DFT results

When RbK2P (Fm-3m) is calculated with HISS, the computed smallest direct gap is 1.931 eV.
We ran SCAN+rVV10 on a 2D form of Ga₆Te₂Se₃S (No. 8) (2 monolayers) and found that its computed smallest direct gap is 1.752 eV.